Computed values

With transition-state theory on ωB97M-V//PBE0-D3(BJ), we obtain for the gas-phase reaction InCl2(NHiPr) → InCl2(NH2) + propene (remark: not checked against measurements; unsure, as CCSD(T) disagrees; spin-contaminated) a log10 k∞ (s⁻¹) at 200 °C of -19.1, a log10 k∞ (s⁻¹) at 300 °C of -13.4 and a log10 k∞ (s⁻¹) at 400 °C of -9.4.
With r2SCAN, we obtain for HfO2 (space group P21/c) (baddeleyite structure, axes a < b < c, β = 100°, in compression along [010], other stresses relaxed) (remark: not checked against measurements; approximate; only a few wavevectors were tested) a true stress at the onset of the first instability (elastic) of 26.9 GPa and an engineering compression strain at which the crystal first becomes unstable of 9.9 %.
Calculations on the gas-phase reaction BCl3(NMe3) → BCl3 + NMe3 with a collision-limit estimate on ωB97M(2)//PBE0-D3(BJ) (remark: not checked against measurements) yield an upper bound on log10(k∞/s⁻¹) at 200 °C of 4.4, an upper bound on log10(k∞/s⁻¹) at 300 °C of 6.9 and an upper bound on log10(k∞/s⁻¹) at 400 °C of 8.7.
With r2SCAN+rVV10, we obtain for the reaction W(CO)6 → W(CO)5* + CO* on bare W(110) (1.13 nm² cell) (remark: not checked against measurements; other bonds change too) a reaction energy from the separated reactants to the adsorbed products, with the surface annealed of -6.15 eV.